{"compound": "GeS₅Sr₂Zn", "space_group": "No. 14", "method": "r2SCAN", "heat of formation [eV atom⁻¹]": -1.5}
{"compound": "Sn3SbAs", "space_group": "R-3m", "method": "r2SCAN+rVV10", "heat of formation [eV atom⁻¹]": 0.0}
{"compound": "platinum germanide PtGe₃", "space_group": "No. 11", "system": "ISPIN = 1", "method": "r2SCAN", "heat of formation [eV atom⁻¹]": -0.1}
{"compound": "intermetallic Ti₂Co₃CuGa₂", "space_group": "No. 132", "method": "PBEsol", "heat of formation [eV atom⁻¹]": -0.5}